First-principles data

lutetium niobium oxide (LuNbO4) in P2/c, No. 13, (001) surface plane, 10.5 Å film by GGA-PBE => γ_surf 0.89 J/m²
Al2GaAs2Sb in Cm, No. 8 by PET-OMAD-S (machine-learned potential) (remark: without LO-TO splitting) => highest-frequency Γ mode without LO–TO splitting 346 cm-1